## NiOF₃ (space group C2/m)
r2SCAN+rVV10 results
theoretical bandgap: 0.00 eV

## Hf₃NbN (space group Pm-3m)
WC results
V/N: 17.3 Å³/atom